Simulation summary

A C atom (in C6H17HfN2O; bonded to 2 H, N and C; 1.1 Å below the adsorbate-free surface's top heavy atom) of the adsorbed product of the step O-Hf(NEtMe)3* + H2O → O-Hf(NEtMe)2(OH)* + HNEtMe (earlier: Hf(NEtMe)4 binds at O-H and loses NEtMe as HNEtMe) on HfO2 (amorphous, 6.7 surface OH per nm²) (areal coverage of 0.84 per square nanometer) was studied in r²SCAN+rVV10 (remark: one small patch, and a learned potential made the glass; the product may have lower forms), where its d(C–H) equals 1.10 Å, its d(C–N) equals 1.46 Å and its C–C bond length equals 1.53 Å.
A C atom (in C12H14O3Y; bonded to 3 H and C; one of 2 alike) of the adsorbed product of the step O-Y(MeCp)2* + O3 → O-Y(MeCp)(MeCpO3)* (earlier: Y(MeCp)3 binds at O-H and loses MeCp as MeCpH) on hydroxylated α-cristobalite SiO2(101) (single silanols, 4.9 OH/nm²) (areal coverage of 0.61 per square nanometer) was studied in r²SCAN+rVV10 (remark: the product may have lower forms), where its d(C–H) equals 1.09 Å, its C–C bond length equals 1.50 Å and its height above the topmost non-hydrogen atom of the adsorbate-free surface equals 2.2 Å.